Within PBEsol ΔSCF on r2SCAN+rVV10 geometries, a surface Mo atom (bonded to O and 10 Mo, and to F of the adsorbate; 1.1 Å below the adsorbate-free surface's top heavy atom; one of 4 alike) beside reacted XeF2 (split into Xe (with no bond to the surface) and 2 × F (on Mo)) on (110) surface of molybdenum with a 2×1 superstructure of oxygen in threefold hollows at half-monolayer coverage (coverage 0.89 per nm²) (remark: its lab check passed, but had no case like this; other products may be lower) is found to have a core-level Mo 3d5/2 binding energy (from the Fermi level, calibrated to one measured line) of 228.08 eV and a core-level Mo 3d5/2 binding-energy shift (relative to the substrate's own line) of 0.18 eV.